LaCoRhGe2 (I-4m2) by r2SCAN => unscreened plasma frequency 3.35 eV, √⟨v_F²⟩ 3.71 ×10⁵ m/s, electrical resistivity times electron MFP 17.1 ×10⁻¹⁶ Ω m², lowest free-carrier plasma energy 3.10 eV, largest principal plasma frequency 3.81 eV, product of resistivity and electron mean free path along the most favourable axis 14.0 ×10⁻¹⁶ Ω m²
V$_{6}$MoMn$_{5}$ (Immm) by r2SCAN => unscreened plasma frequency 4.12 eV, √⟨v_F²⟩ 4.33 ×10⁵ m/s, electrical resistivity times electron MFP 13.3 ×10⁻¹⁶ Ω m², lowest free-carrier plasma energy 3.96 eV, largest principal plasma frequency 4.39 eV, product of resistivity and electron mean free path along the most favourable axis 11.8 ×10⁻¹⁶ Ω m²
Tl$_{3}$MnCr$_{2}$S$_{6}$ (C2/m) by r2SCAN => unscreened plasma frequency 1.61 eV, √⟨v_F²⟩ 2.75 ×10⁵ m/s, electrical resistivity times electron MFP 57.4 ×10⁻¹⁶ Ω m², lowest free-carrier plasma energy 1.39 eV, largest principal plasma frequency 1.94 eV, product of resistivity and electron mean free path along the most favourable axis 43.8 ×10⁻¹⁶ Ω m²
Ni$_{3}$TiS$_{4}$ (P$\bar{4}$3m) by r2SCAN => unscreened plasma frequency 0.96 eV, √⟨v_F²⟩ 1.51 ×10⁵ m/s, electrical resistivity times electron MFP 84.3 ×10⁻¹⁶ Ω m²